| crystal | symmetry | functional | result |
|---|---|---|---|
| tetragonal Ta2CrPt9 intermetallic | P4/mmm | DFT (r2SCAN) | electrons per atom (filled shells, Ta 5d) 3.8; band centre from the Fermi level (filled shells, Ta 5d) -4.39 eV; electrons per atom (filled shells, Cr 3d) 4.9; band centre from the Fermi level (filled shells, Cr 3d) -1.62 eV; electrons per atom (filled shells, Pt 5d) 8.9; band centre from the Fermi level (filled shells, Pt 5d) -4.05 eV |
| monoclinic Ca3Pd2Au4 intermetallic | C2/m | DFT (r2SCAN) | resistivity times mean free path along worst axis 33.7 ×10⁻¹⁶ Ω m² |
| tetragonal MgNb3Ru4 intermetallic | I4/mmm | DFT (r2SCAN) | interband ε2 (0.5 eV) 66; interband ε2 (0.75 eV) 41; interband ε2 (1 eV) 31; interband ε2 (1.25 eV) 29; interband ε2 (1.5 eV) 28; interband ε2 (2 eV) 36 |
| orthorhombic Mn2CoB2 (manganese cobalt boride) | Cmmm | DFT (r2SCAN) | field gradient Vzz (Mn) 1.44 ×10²¹ V/m²; field gradient's asymmetry (Mn) 0.25; quadrupole coupling size (Mn) 11.5 MHz; highest NQR line (Mn) 3.40 MHz; field gradient Vzz (Co) -2.14 ×10²¹ V/m²; field gradient's asymmetry (Co) 0.26 |
| monoclinic C4H3NO3 | P21/c | r²SCAN+rVV10 | elastic constant (C44) 8.3 GPa; elastic constant (C55) 4.9 GPa; elastic constant (C66) 16.3 GPa; elastic constant (C15) 1.1 GPa; elastic constant (C25) 1.7 GPa; elastic constant (C35) -0.6 GPa |
| monoclinic Ra4UN4 (radium uranium nitride) | C2/m | r²SCAN+rVV10 | nearest neighbours (U–N) 2.01 Å; nearest neighbours (Ra–N) 2.69 Å |
| monoclinic BaBiSe3 (barium bismuth selenide) | C2/m | r²SCAN+rVV10 | electron mass (along b) 0.066 m_e; electron mass (at 4° from the normal to the bc plane) 1.7 m_e; electron mass (at 4° from c) 3.2 m_e |
| tetragonal Sc5Pt4In intermetallic | P4/mmm | DFT (r2SCAN) | permittivity at 633 nm (ε1) -4.4; permittivity at 633 nm (ε2) 9.2 |
| monoclinic SrIn3Bi3 intermetallic | P21/m | r²SCAN+rVV10 | resistivity times mean free path along worst axis 57.8 ×10⁻¹⁶ Ω m² |
| PtCuAgAu | P4mm | DFT (r2SCAN) | states at Fermi level with spin-orbit coupling 0.34 per eV per atom |
| orthorhombic Ta3O2 (tantalum oxide) | Aem2 | DFT (r2SCAN) | reflectance (450 nm) 45 %; reflectance (550 nm) 50 %; reflectance (633 nm) 51 %; reflectance (650 nm) 51 % |
| monoclinic CsTl2PaBr8 (cesium thallium protactinium bromide) | P2/m | r²SCAN+rVV10 shifted to the HSE06 gap | calculated onset above band gap 0.32 eV; onset of direct absorption at 10 per μm 2.88 eV; direct absorption at 589 nm 0.00 per μm; efficiency of an ideal solar cell 0.5 μm thick by direct absorption 10.5 % |